{"compound": "Cs₁₂Ag₆Bi₅AuCl₃₆", "space_group": "C2/m", "method": "HSE06", "volume per atom [Å³/atom]": 32.5}
{"compound": "Ca₂AlTaO₆", "space_group": "R3", "method": "r2SCAN", "incompressibility [GPa]": 153}